[GGA-PBE] Sc4AlInN6 (space group Cmmm): G_VRH = 136.6 GPa, E_Hill = 331.8 GPa, highest Gamma-point phonon wavenumber of the calculated cell = 602.0 cm^-1
[PET-OMat-S (machine-learned potential)] Be2CdZnTe3Se (space group Cm): G_VRH = 27.71 GPa, E_Hill = 70.01 GPa, highest Gamma-point phonon wavenumber of the calculated cell = 480.5 cm^-1, ΔE_mix vs. Cm Be₂CdZnTe₄ and Cm Be₂CdZnSe₄ = -6.850 meV atom⁻¹
[PET-OMat-S (machine-learned potential)] Fe1 Ni2 (space group P2/m): G_VRH = 84.68 GPa, E_Hill = 217.1 GPa, VRH Poisson's ratio = 0.282, v_L (polycrystal) = 5.677 km s⁻¹, S-wave velocity of the polycrystalline material = 3.128 km s⁻¹, θ_D from the mean sound velocity = 465.6 K
[PET-MAD-S 1.6+D3(BJ) (machine-learned potential)] Sb4Se3Te2S (space group Cm): G_VRH = 17.59 GPa, E_Hill = 44.21 GPa, highest Gamma-point phonon wavenumber of the calculated cell = 235.9 cm^-1, ΔE_mix vs. P1̄ Sb₄Se₃Te₃ and P1̄ Sb₄Se₃S₃ = 10.95 meV atom⁻¹, VRH Poisson's ratio = 0.257